First-principles data

| compound | space group | case | functional | fractional contribution of the wave-like channel to κ_ph at room temperature from the BTE using a machine-learning potential (MLP) [%] | fraction of the scattering of heat-carrying phonons arising from four-phonon (4ph) processes at room temperature in a Boltzmann transport calculation with a machine learning interatomic potential (MLIP) [%] | κ-weighted median phonon MFP (MLIP, BTE, 300 K) [nm] | MLIP lattice thermal conductivity in the a direction at room temperature from the phonon BTE [W/(m K)] | BTE-calculated LTC along the b axis at room temperature using a machine-learning force field (MLFF) [W/(m K)] | κ_L,c(300 K) from MLIP + phonon BTE [W/(m K)] |
|---|---|---|---|---|---|---|---|---|---|
| K3Na2LiP18 (potassium sodium lithium phosphide) | P1 | temperature: 300 | Boltzmann equation in PET-MAD, on a structure that the potential relaxed and DFT didn't | 56.04 | 22.5 | 4.9 | 0.25 | 0.31 | 0.29 |